Calculated properties

| Formula | Space group | System | Theory | Surface energy [J/m²] |
|---|---|---|---|---|
| (11-20) delafossite PdCoO2 surface | R-3m, rhombohedral | 5.6 Å slab | MACE-MPA-0 (machine-learned potential) | 0.87 |
| (11-20) ordered Ga0.5Al0.5N surface | P3m1, trigonal | 9.4 Å slab | PBEsol | 2.13 |